DFT results

We ran HSE06 on the Si_N-C_N associate in beta-silicon nitride (energetically preferred configuration in each charge state) (remark: not checked against measurements) and found that its relaxation volume in charge state 0 is 18.4 Å^3, its rate of change of formation energy with (001) in-plane biaxial tensile strain at charge 0 is -744 meV/% and its formation energy change per unit tensile strain under [100] uniaxial stress, defect charge 0 is -214 meV/%. When the band of the rock of CH3 bonded to Si (mixed with the antisymmetric Si-C stretch of CH3 bonded to Si; the 2nd highest in wavenumber of 3 such; 2 modes per cell) at the reacting site after the step Hf-O-H* + SiMe3(NMe2) → Hf-O-SiMe3* + HNMe2 (earlier: HfCl4 binds at O-H and loses Cl as HCl, then H2O replaces the grafted group's Cl with OH, releasing HCl (three times)) on Q³ α-cristobalite SiO2(101) surface (4.9 SiOH nm⁻²) (1.6 nm² per periodic cell) is calculated with PBEsol (remark: not checked against measurements; another conformer than in r2SCAN+rVV10; a dipole slope is far from the other methods'; the product may have lower forms), the infrared intensity per cell for polarization perpendicular to the surface is 18 km/mol.